DFT results

| crystal | system | method | remark | transition-state energy relative to the isolated neutral dangling bond and gas-phase NH3 [eV] |
|---|---|---|---|---|
| threefold-coordinated Ga atom with one dangling bond and three N neighbours, near the interface between HfO2 and GaN(0001) | 0.7 Å into the GaN from interface 1, the Ga face, (0001), of GaN against HfO2, total charge 0, reaction: Ga• + NH3 → Ga-NH2 + H | r2SCAN+rVV10 | one path at one site in one model; the released atom ends up bonded, not free; not checked against measurements | 0.77 |